First-principles data

We ran DFT (PBEsol) on CdHgSe2 (P3m1, no. 156) and found that its lowest ω_opt(Γ) (< 0 if imaginary) is 24.75 cm^-1. We ran DFT (PBEsol) on a sheet of GaS (on the lattice of GaSe) and found that its lowest ω_opt(Γ) (< 0 if imaginary) is 67.69 cm^-1. We ran DFT (PBE) on In2AlAsSb2 (Imm2) (-1.5% biaxial strain in the (001) plane) and found that its lowest ω_opt(Γ) (< 0 if imaginary) is 36.81 cm^-1. When Pd4ZnPb (P-6m2) is calculated with PET-OMat-S (machine-learned potential), the lowest ω_opt(Γ) (< 0 if imaginary) is -34.14 cm^-1. We ran PBEsol+D3 on Te-I (+3% biaxial strain in the (0001) plane) and found that its lowest ω_opt(Γ) (< 0 if imaginary) is 78.15 cm^-1. When InAlN2 (P3m1, no. 156) is calculated with PET-OMAD-S (machine-learned potential), the lowest ω_opt(Γ) (< 0 if imaginary) is 136.8 cm^-1. We ran vdW-DF-cx on 3C-SiC (F-43m, no. 216) (-0.5% uniaxial strain along [001]) and found that its lowest ω_opt(Γ) (< 0 if imaginary) is 803.2 cm^-1. When Ba3PbHf2O9 (P4/mmm, no. 123) is calculated with DFT (r2SCAN), the lowest ω_opt(Γ) (< 0 if imaginary) is 66.51 cm^-1. When Sc4InBN6 (P3m1, no. 156) is calculated with MACE-MPA-0 (machine-learned potential), the lowest ω_opt(Γ) (< 0 if imaginary) is -305.0 cm^-1. When NaLaSn2O6 (I-42m, no. 121) is calculated with MACE-MPA-0 (machine-learned potential), the lowest ω_opt(Γ) (< 0 if imaginary) is -138.4 cm^-1. We ran PBE+D3(BJ) on InS (C2/m, no. 12) (+2% biaxial strain in the (010) plane) and found that its lowest ω_opt(Γ) (< 0 if imaginary) is 56.35 cm^-1. We ran MACE-MPA-0 (machine-learned potential) on As2FeGaO6 (R3) and found that its lowest ω_opt(Γ) (< 0 if imaginary) is 48.15 cm^-1.